SrLaZr2O6 (I-42m, #121)
functional: HSE06
remark: doubtful: it includes the strain energy of another functional's geometry
heat of formation: -3.30 eV atom⁻¹